First-principles data

[r²SCANh] Cs2MgCdAu2Te4 (C222, orthorhombic): calculated VBM–CBM gap = 2.97 eV
[DFT-r2SCAN] orthorhombic ZnGeN2: bulk modulus K = 186 GPa
[r²SCAN+rVV10] Sm5Bi6(001) slab (P4/nmm, tetragonal): surface formation energy = 0.46 J/m^2
[r²SCAN+rVV10] Al3AsSe2S (Cm), temperature: 300: c-axis κ_lat at 300 K from first-principles Boltzmann transport (r²SCAN) = 10.32 W/(m·K)
[Boltzmann equation in the hybrid HSE06] CuMg5O6 (C2, monoclinic), temperature: 300: mean ratio of phonon linewidth to phonon frequency at 300 K from the Boltzmann equation with HSE06 force constants = 0.94 %, ratio of coherences' conductivity κ_C to total lattice thermal conductivity at 300 K (Boltzmann equation, HSE06) = 8.03 %
[r²SCAN+rVV10] Au2Bi3 (P63/mmc), (0001) surface: surface formation energy = 0.66 J/m^2
[r²SCANh] Bi2O3 (P-421c, tetragonal): magnetic moment per atom = 0.00 μ_B/atom
[DFT-r2SCAN] MgAl3Si6 (Pmma, orthorhombic): modulus of rigidity = 53 GPa, elastic modulus = 132 GPa